Simulation summary

hcp cadmium metal / rSCAN (remark: doubtful) / mean Fermi velocity 12.33 10⁵ m/s
tetragonal Ba₃La [P4/mmm, #123] / LDA / mean Fermi velocity 3.205 10⁵ m/s
ScAgZnAl [F-43m], +3% biaxial strain in the (001) plane, other dimensions held / HSE / mean Fermi velocity 8.662 10⁵ m/s / energy relative to the unstrained cell 17.37 meV/atom / mean in-plane stress, positive in tension 4.952 GPa
orthorhombic Pt₂CuAl [Pmmm, #47] / HISS (remark: doubtful) / mean Fermi velocity 11.71 10⁵ m/s
orthorhombic ordered MgGe₀.₅Si₀.₅ [Amm2, #38] / r2SCAN+D3(BJ) (remark: doubtful) / mean Fermi velocity 7.430 10⁵ m/s
tetragonal MgWRh₂ [P4/mmm, #123], ε_biax = +4.5% in the (100) plane / GGA-PBEsol (remark: doubtful) / mean Fermi velocity 4.654 10⁵ m/s / energy relative to the unstrained cell 54.75 meV/atom
tetragonal Ti₃Pd [I4/mmm, #139] / optB88-vdW / mean Fermi velocity 1.871 10⁵ m/s
tetragonal ZrInSi₂ [P4/mmm, #123], using the ZrInAl₂ cell parameters / r2SCAN-L (remark: doubtful) / mean Fermi velocity 6.443 10⁵ m/s
cubic AuSn₂ [Fm3̄m, #225] / GGA-PBEsol (remark: doubtful) / mean Fermi velocity 9.556 10⁵ m/s
tetragonal La₂Ag [I4/mmm, #139] / r2SCAN+D4 / mean Fermi velocity 2.886 10⁵ m/s
L12 Pt₃Ag / v2-sregTM / mean Fermi velocity 4.280 10⁵ m/s
tetragonal AgCu₂ [I4/mmm, #139] / optPBE-vdW (remark: doubtful) / mean Fermi velocity 9.672 10⁵ m/s
Y2SeS [R3m] / optB88-vdW (remark: doubtful) / mean Fermi velocity 3.427 10⁵ m/s
tetragonal Cu₂IrAg [P4/mmm, #123] / MS-B86bl (remark: doubtful) / mean Fermi velocity 4.745 10⁵ m/s
tetragonal WPd₂In [P4/mmm, #123] / r²SCAN (remark: doubtful) / mean Fermi velocity 4.752 10⁵ m/s
hexagonal PtZnAg₂ [P6̄m2, #187], using the PtAuAg₂ cell parameters / r²SCAN (remark: doubtful) / mean Fermi velocity 8.830 10⁵ m/s